Calculated properties

gas-phase ligand exchange between WF₆ and AlCl₃ to form WClF₅ and AlCl₂F by ωB97M-V//ωB97X-D3(BJ) (remark: not checked against measurements; a lower saddle may exist) => 298 K enthalpy of the transition structure for elementary step 1 of 2 on the singlet PES relative to infinitely separated reactants 7.9 kJ/mol
gas-phase ligand exchange between HfCl₄ and SiH₂Cl₂ to form HfHCl₃ and SiHCl₃ by PBE0-D3(BJ)//ωB97X-D3(BJ) (remark: not checked against measurements; a lower saddle may exist) => 298 K enthalpy of the transition structure for elementary step 2 of 2 on the singlet PES relative to infinitely separated reactants 110.0 kJ/mol
gas-phase ligand exchange between WF₆ and AlH(CH₃)₂ to form WHF₅ and Al(CH₃)₂F by ωB97M-V//ωB97X-D3(BJ) (remark: not checked against measurements) => 298 K enthalpy of the transition structure for elementary step 1 of 2 on the singlet PES relative to infinitely separated reactants 1.9 kJ/mol
gas-phase ligand exchange MoH2Cp2 + AlH3 → MoH3Cp + AlH2Cp by PW6B95-D3(BJ)//ωB97X-D3(BJ) (remark: not checked against measurements) => 298 K enthalpy of the transition structure for elementary step 2 of 2 on the singlet PES relative to infinitely separated reactants 13.0 kJ/mol
gas-phase oxidative addition Ir(EtCp) + CH4 → IrH(EtCp)(CH3) by PW6B95-D3(BJ)//ωB97X-D3(BJ) (remark: the same calculation in ωB97M-V missed its lab check on activation energies; strong spin-orbit coupling is left out) => 298 K enthalpy of the transition structure for elementary step 2 of 2 on the singlet PES relative to infinitely separated reactants -52.7 kJ/mol
the gas-phase ligand exchange Rh(CH2CHCH2)3 + BCl3 → Rh(CH2CHCH2)2Cl + BCl2CH2CHCH2 by ωB97M-V//ωB97X-D3(BJ) (remark: not checked against measurements) => 298 K enthalpy of the transition structure for elementary step 1 of 2 on the singlet PES relative to infinitely separated reactants -16.7 kJ/mol
gas-phase ligand exchange Ru(EtCp)(dmpd) + AlH3 → RuH(EtCp) + AlH2(dmpd), dmpd: 2,4-dimethylpentadienyl by r²SCAN-D4//ωB97X-D3(BJ) (remark: not checked against measurements; one step's saddle wasn't found in DFT) => 298 K enthalpy of the transition structure for elementary step 1 of 2 on the singlet PES relative to infinitely separated reactants -4.5 kJ/mol
gas-phase reaction HN(CH3)2 + Si(OCH3)(OSiH3)3 → CH3OH + Si(OSiH3)3(N(CH3)2), second reactant: a molecular model of a methoxy group; surface modeled: silica by r²SCAN-D4//ωB97X-D3(BJ) (remark: not checked against measurements) => 298 K enthalpy of the transition structure for elementary step 1 of 2 on the singlet PES relative to infinitely separated reactants 82.8 kJ/mol
the gas-phase reaction SiCl3(CH2CH2CH3) + Si(NH2)(OSiH3)3 → SiCl2(NH2)(CH2CH2CH3) + SiCl(OSiH3)3, second reactant: a molecular model of an amino group on oxide; surface modeled: silicon oxynitride by r²SCAN-D4//ωB97X-D3(BJ) (remark: not checked against measurements) => 298 K enthalpy of the transition structure for elementary step 2 of 2 on the singlet PES relative to infinitely separated reactants 44.4 kJ/mol
the gas-phase silylation Ir(Me-amd)(CO)2 + SiH4 → Ir(SiH3)(CO)2 + HMe-amd, HMe-amd: N,N'-dimethylacetamidine, Me-amd: N,N'-dimethylacetamidinate by PW6B95-D3(BJ)//ωB97X-D3(BJ) (remark: not checked against measurements) => 298 K enthalpy of the transition structure for elementary step 2 of 2 on the singlet PES relative to infinitely separated reactants 57.9 kJ/mol
vapor-phase conversion of Ni(PF₃)₃ into NiH(SiH₃)(PF₃)₃ via SiH₄ oxidative addition by r²SCAN-D4//ωB97X-D3(BJ) (remark: the same calculation in ωB97M-V missed its lab check on activation energies; part of the path wasn't followed, so the barrier may be higher) => transition-state enthalpy at 298 K (relative to the separated reactants, triplet path) 157.3 kJ/mol
gas-phase ligand exchange between MoOCl₃ and BH₃ to form MoH(O)Cl₂ and BH₂Cl by PW6B95-D3(BJ)//ωB97X-D3(BJ) (remark: not checked against measurements) => transition-state enthalpy at 298 K (relative to the separated reactants, doublet path, step 2 of 2) -73.7 kJ/mol
the gas-phase ligand exchange Rh(CH2CHCH2)3 + SiH3N(CH3)2 → Rh(CH2CHCH2)2(N(CH3)2) + SiH3CH2CHCH2 by r²SCAN-D4//ωB97X-D3(BJ) (remark: not checked against measurements) => 298 K enthalpy of the transition structure for elementary step 1 of 2 on the singlet PES relative to infinitely separated reactants 115.5 kJ/mol
gas-phase reaction Al(CH3CH(CH3)O)(CH3)2 + Si(NH2)(OSiH3)3 → Al(CH3)2(NH2) + Si(OSiH3)3(OCH(CH3)2), second reactant: a molecular model of an amino group on oxide; surface modeled: silicon oxynitride by ωB97M-V//ωB97X-D3(BJ) (remark: not checked against measurements) => 298 K enthalpy of the transition structure for elementary step 1 of 2 on the singlet PES relative to infinitely separated reactants -98.9 kJ/mol
the gas-phase reaction Al(CH3CH(CH3)O)(CH3)2 + HOSiH2OSiH2OH → Al(OSiH2OSiH2OH)(CH3CH(CH3)O)(CH3) + CH4, path: direct proton transfer from the second OH; second reactant: a molecular model of a pair of neighbouring silanols; surface modeled: silica by PW6B95-D3(BJ)//ωB97X-D3(BJ) (remark: not checked against measurements) => 298 K enthalpy of the transition structure for elementary step 2 of 2 on the singlet PES relative to infinitely separated reactants -156.7 kJ/mol
the gas-phase ligand exchange Ni(CH2CHCH2)Cp + Al(CH3)3 → Ni(CH3)Cp + Al(CH2CHCH2)(CH3)2 by r²SCAN-D4//ωB97X-D3(BJ) (remark: not checked against measurements; spin-contaminated) => 298 K enthalpy of the transition structure for elementary step 1 of 2 on the singlet PES relative to infinitely separated reactants 44.1 kJ/mol
gas-phase conversion of IrCl₃ to Ir(SiH₃)Cl₂ via silylation by SiH₄ with release of HCl by PW6B95-D3(BJ)//ωB97X-D3(BJ) (remark: not checked against measurements; strong spin-orbit coupling is left out) => relative enthalpy of the triplet transition state for step 2 of 2 at 298 K (separated reactants = 0) -45.2 kJ/mol
Ir(acac)(CO)₂ + SiCl₄ → IrCl(CO)₂ + SiCl₃OC(CH₃)(CHC(CH₃)(O)) (ligand exchange, gas phase), acac: acetylacetonate by ωB97M-V//ωB97X-D3(BJ) (remark: not checked against measurements) => 298 K enthalpy of the transition structure for elementary step 1 of 2 on the singlet PES relative to infinitely separated reactants 83.9 kJ/mol
the gas-phase ligand exchange Ir(EtCp)(chd) + AlH3 → IrH(chd) + AlH2(EtCp), chd: 1,3-cyclohexadiene by PBE0-D3(BJ)//ωB97X-D3(BJ) (remark: not checked against measurements) => 298 K enthalpy of the transition structure for elementary step 1 of 2 on the singlet PES relative to infinitely separated reactants 27.5 kJ/mol
gas-phase ligand exchange between MoOCl₄ and Al(CH₃)₃ to form MoO(CH₃)Cl₃ and Al(CH₃)₂Cl by PW6B95-D3(BJ)//ωB97X-D3(BJ) (remark: not checked against measurements) => 298 K enthalpy of the transition structure for elementary step 1 of 2 on the singlet PES relative to infinitely separated reactants -48.8 kJ/mol
gas-phase ligand exchange between WF₆ and AlH₃ to form WHF₅ and AlH₂F by PBE0-D3(BJ)//ωB97X-D3(BJ) (remark: not checked against measurements) => 298 K enthalpy of the transition structure for elementary step 2 of 2 on the singlet PES relative to infinitely separated reactants -52.6 kJ/mol
gas-phase ligand exchange between Ti(CH₃)Cl₃ and BH₃ to form TiHCl₃ and BH₂CH₃ by PBE0-D3(BJ)//ωB97X-D3(BJ) (remark: not checked against measurements; the saddle lies below the separated products; part of the path wasn't followed, so the barrier may be higher) => enthalpy barrier at 298 K for the singlet channel relative to the free reactants -0.4 kJ/mol
the gas-phase oxidative addition PtCl2(CO) + H2 → PtH2Cl2(CO) by CCSD(T)//ωB97X-D3(BJ) (remark: the same calculation in ωB97M-V missed its lab check on activation energies; its basis overbinds saddles with such heavy atoms, so the barrier is probably too low) => 298 K enthalpy of the transition structure for elementary step 2 of 2 on the singlet PES relative to infinitely separated reactants -14.3 kJ/mol
gas-phase ligand exchange between IrF₆ and SiCl₄ to form IrClF₅ and SiCl₃F by r²SCAN-D4//ωB97X-D3(BJ) (remark: not checked against measurements; strong spin-orbit coupling is left out) => transition-state enthalpy at 298 K (relative to the separated reactants, quartet path, step 2 of 2) 131.3 kJ/mol